Calculated properties

We ran r2SCAN+rVV10 on P21/c La2Si2O7(011) on R3m BaTiO3(11-20) and found that its W_sep is 1.12 J m-2, its shortest interatomic distance across the interface is 2.12 angstrom and its interface dipole (ID) is -0.726 eV.
When NbP(001) on top of tetragonal GeO2(100) is calculated with r2SCAN+rVV10, the shortest interatomic distance across the interface is 1.91 angstrom and the interface dipole (ID) is -1.44 eV.
We ran r2SCAN+rVV10 on SnSe2 monolayer on an Au(111) electrode and found that its work of separation without relaxation is 0.725 J m-2, its interlayer distance is 2.55 angstrom, its contact work function is 5.28 eV and its E_vac(with sheet) − E_vac(without sheet) is -0.218 eV.
When Ti2ZrSb [No. 131] is calculated with r2SCAN, the bulk modulus B is 109 GPa.
When Pm-3m SrTl(100) on Cmcm BaZnOS(010) is calculated with r2SCAN+rVV10, the shortest interatomic distance across the interface is 3.17 angstrom and the interface dipole (ID) is -0.171 eV.
When P4/mbm Ta3B2(111) on Cmc21 Bi2GeO5(110) is calculated with r2SCAN+rVV10 with HSE06 band edges (remark: this method failed a lab check: a barrier's change between two metals on one substrate), the n-type Schottky barrier height is 0.655 eV and the p-type Schottky barrier height is 2.88 eV.
When SnBeAsP [No. 9] is calculated with evGW0 from r2SCAN, the smallest direct gap from eigenvalue self-consistent GW0 is 1.75 eV.
We ran r2SCAN+rVV10 with HSE06 band edges on ZnGa2Te4(100) deposited on AlP(100) and found that its VBO (ZnGa2Te4 relative to AlP) is 1.32 eV and its CBO (ZnGa2Te4 relative to AlP) is 0.597 eV.
We ran r2SCAN+rVV10 on PtSi(101) on top of AlGaAs2(112) [zincblende (110)] (remark: this method failed a lab check: work of separation) and found that its W_sep is 1.64 J m-2.
We ran a dielectric-dependent hybrid with spin–orbit coupling on the junction between SrZrO3 and LaScO3 grown on KNbO3(001) (remark: this method failed a lab check: barrier for electrons) and found that its CBO (LaScO3 relative to SrZrO3) is 0.855 eV.
When Pm-3n Mo3Si(111) on Fm-3m Rh(111) is calculated with r2SCAN+rVV10, the W_sep is 5.17 J m-2, the shortest interatomic distance across the interface is 2.47 angstrom and the work function difference (Mo3Si minus Rh) is -1.19 eV.
We ran r2SCAN+rVV10 on In(101) on top of ScAs(100) and found that its W_sep is 0.821 J m-2, its shortest interatomic distance across the interface is 2.81 angstrom and its work function difference (In minus ScAs) is -0.339 eV.